We ran hybrid DFT (HSE06) on interstitial H near the interface of Al2O3 on cation-terminated In0.5Ga0.5As(001) (0.6 Å into the amorphous Al2O3 from interface 1, the upper cation-terminated (001) face of In0.5Ga0.5As against Al2O3, bonded to 1 O at charge +1, bonded to 1 O at charge -1) (remark: one site in one model; one charge is only metastable; includes a wider rearrangement of the stack; the H stays a proton, with its electrons on the stack's own atoms; not converged with the cell's size; this method missed its lab check) and found that its thermodynamic charge-state transition energy (0/-1) from the valence band top of In₀.₅Ga₀.₅As is 0.69 eV, its E_CBM(In₀.₅Ga₀.₅As) − ε(0/-1) is -0.17 eV, its (0/-1) charge transition level above the VBM of amorphous Al₂O₃ is 3.03 eV and its (0/-1) charge transition level below the CBM of amorphous Al₂O₃ is 2.41 eV.